formula, space group, case, functional, remark, electron affinity [eV], expt.
NaSrP, P-62m, "(10-10) surface, 6.7 Å film", DFT (PBE), -, 2.46, -
CuPt-ordered Al₀.₅Ga₀.₅As, -, "(11-20) facet, 6.0 Å film", HSE06@PBE, -, 4.71, -
sinoite (disilicon dinitride oxide), -, "(010) facet, 11.1 Å film", vdW-DF-cx, -, 3.67, -
rhombohedral yttrium monoaluminate, R-3c, "(11-20) facet, 8.0 Å film", RPBE, -, 2.16, -
cubic boron monoarsenide, F-43m, "(110) facet, 11.9 Å film", RPBE, -, 4.77, -
β-trisilicon tetranitride, -, "(0001) facet, 7.2 Å film", DFT-LDA, -, 4.13, Si3N4 (amorphous): electron affinity 2.1 eV
Al₅InGa₂Se₈, -, atomically thin sheet, AM05, doubtful, 3.65, -
monoclinic Sc₂TiSiO₇, Cm, "(010) facet, 8.8 Å film", DFT (PBE), -, 2.55, -